When the etch step (*O)Si(OH)3 + H2O(g) + H2O(g) → *OH + H2O(g) + Si(OH)4(g) (H2O breaking the last Si-O back bond, with a second H2O as the proton's relay; once the site has reacted with 1 H2O) on hydroxylated α-quartz SiO₂(0001) (9.7 geminal silanols/nm²) (1.44 nm² surface cell) is calculated with HSE06-D3(BJ)//r²SCAN+rVV10 (remark: not checked against measurements), the E(slab with both reactants co-adsorbed) − E(slab) − ΣE(isolated molecules) is -1.15 eV, the ΔE_rxn with reactants and products at infinite separation is 1.22 eV, the reaction energy from separated reactants to separated products at the most favorable site found is 0.85 eV and the energy of reaction from infinitely separated reactants to surface-bound products prior to desorption is -0.94 eV.